Simulation summary

When Sr8P2N3 (C2/m) is calculated with r²SCAN+rVV10, the Sr-4d N(E_F) per eV per Sr atom is 0.080, the P-3p N(E_F) per eV per P atom is 0.11 and the N-2p N(E_F) per eV per N atom is 0.024.

When Pd5InAl4 (P4/mmm) is calculated with r2SCAN meta-GGA, the Pd-4d N(E_F) per eV per Pd atom is 0.19, the In-5s N(E_F) per eV per In atom is 0.078, the In-5p N(E_F) per eV per In atom is 0.30 and the Al-3p N(E_F) per eV per Al atom is 0.28.

We ran r2SCAN meta-GGA on YMgAu6 (C2/m) and found that its Y-4d N(E_F) per eV per Y atom is 0.72 and its Au-5d N(E_F) per eV per Au atom is 0.072.

When SrAu9Al3 (C2/m) is calculated with r2SCAN meta-GGA, the Sr-4d N(E_F) per eV per Sr atom is 0.35, the Au-5d N(E_F) per eV per Au atom is 0.080 and the Al-3p N(E_F) per eV per Al atom is 0.37.

When Hf3RuAl3Ge2 (P-62m) is calculated with r2SCAN meta-GGA, the Hf-5d N(E_F) per eV per Hf atom is 0.97, the Ru-4d N(E_F) per eV per Ru atom is 0.56, the Al-3p N(E_F) per eV per Al atom is 0.18, the Ge-4s N(E_F) per eV per Ge atom is 0.012 and the Ge-4p N(E_F) per eV per Ge atom is 0.10.

When Sc8CoAu2 (C2/m) is calculated with r2SCAN meta-GGA, the Sc-3d N(E_F) per eV per Sc atom is 0.51, the Co-3d N(E_F) per eV per Co atom is 0.29 and the Au-5d N(E_F) per eV per Au atom is 0.054.

We ran r2SCAN meta-GGA on LaPd2Zn9 (I41/amd) and found that its La-5d N(E_F) per eV per La atom is 1.14, its La-4f N(E_F) per eV per La atom is 0.14, its Pd-4d N(E_F) per eV per Pd atom is 0.22 and its Zn-3d N(E_F) per eV per Zn atom is 0.009.

When La8CoRuIr2 (P2/m) is calculated with r2SCAN meta-GGA, the La-5d N(E_F) per eV per La atom is 0.76, the La-4f N(E_F) per eV per La atom is 0.069, the Co-3d N(E_F) per eV per Co atom is 0.24, the Ru-4d N(E_F) per eV per Ru atom is 0.14 and the Ir-5d N(E_F) per eV per Ir atom is 0.11.

We ran r2SCAN meta-GGA on VFe6Al (P4/mmm) and found that its V-3d N(E_F) per eV per V atom is 0.37, its Fe-3d N(E_F) per eV per Fe atom is 0.50 and its Al-3p N(E_F) per eV per Al atom is 0.22.

We ran r2SCAN meta-GGA on NbRuRhGa (F-43m) and found that its Nb-4d N(E_F) per eV per Nb atom is 0.86, its Ru-4d N(E_F) per eV per Ru atom is 0.60, its Rh-4d N(E_F) per eV per Rh atom is 0.72, its Ga-4s N(E_F) per eV per Ga atom is 0.017 and its Ga-4p N(E_F) per eV per Ga atom is 0.21.

When SrAu2Al2 (P4/nmm) is calculated with r2SCAN meta-GGA, the Sr-4d N(E_F) per eV per Sr atom is 0.58, the Au-5d N(E_F) per eV per Au atom is 0.092 and the Al-3p N(E_F) per eV per Al atom is 0.55.

When Fe5Si2B (I4/mcm) is calculated with r2SCAN meta-GGA, the Fe-3d N(E_F) per eV per Fe atom is 0.98, the Si-3p N(E_F) per eV per Si atom is 0.13 and the B-2p N(E_F) per eV per B atom is 0.11.